DFT results

According to r2SCAN+rVV10, the reaction Al(CH3)2* + F* → Al vacancy + AlF(CH3)2(g) at a top Al atom (originally bonded to 3 O and 3 F) on F-terminated α-Al2O3(0001) (15.3 F/nm²) (in-plane supercell area: 1.37 nm2) (remark: not checked against measurements) has a desorption energy of the etching product of 2.34 eV. At the rev-vdW-DF2//r2SCAN+rVV10 level, the reaction Hf(CH3)3* + Cl* → Hf vacancy + HfCl(CH3)3(g) at a top Hf atom (originally bonded to 4 O and 3 Cl) on chlorinated monoclinic HfO2(-111), with 9.2 Cl per nm² (1.31 nm² cell) (remark: not checked against measurements; includes the strain of a crowded layer; may include a rearrangement of the surface) shows a desorption energy of the etching product of 1.22 eV.